compound	symmetry	functional	refractive index n (λ → ∞)	electronic dielectric constant	n(589 nm)	lowest photon energy with direct absorption coefficient α_dir ≥ 1 μm⁻¹ [eV]	calculated energy difference ΔE (absorption onset minus band gap) [eV]	lowest photon energy with direct absorption coefficient α_dir ≥ 10 μm⁻¹ [eV]
KLaFeAmO6	F-43m	r²SCAN+U shifted to the HSE06 gap	2.36	5.58	2.52	2.88	0.46	3.42